First-principles data

HfCoIn₅ [No. 123], Cd substitutional on In (Cd_In) (12-fold site), 1 in 20 by rev-vdW-DF2 (remark: doubtful: it includes the strain energy of another functional's geometry) -> substitution energy -0.3 eV
PtN2 [Pa-3], V substituting for Pt, 1 in 8 by LDA (remark: doubtful: it includes the strain energy of another functional's geometry) -> substitution energy -0.4 eV
SiP2O7 [P21/c], Bi substituting for Si, 1 in 4 by SevenNet-l3i5 (machine-learned potential) -> substitution energy 6.0 eV
Ni₂VPO₇ [No. 8], Pd substitutional on Ni (Pd_Ni), 1 in 6 by PBEsol (remark: doubtful: a missing or small moment may come from starting with too little spin, or none) -> substitution energy 1.4 eV
wolframite nickel tungstate, Ce substitutional on W (Ce_W), 1 in 4 by PBEsol (remark: not the ground state; doubtful) -> substitution energy -0.9 eV
LuFe₄B [No. 191], P substitutional on B (P_B), 1 in 6 by PBEsol -> substitution energy -0.7 eV
Sr3NbTi2O9 [P-3m1], S substituting for O (next to 2 Ti), 1 in 27 by r2SCAN -> substitution energy 3.9 eV
V₃Al₂C [No. 213], Pb substitutional on Al (Pb_Al), 1 in 8 by revTPSS (remark: doubtful: it includes the strain energy of another functional's geometry) -> substitution energy 2.4 eV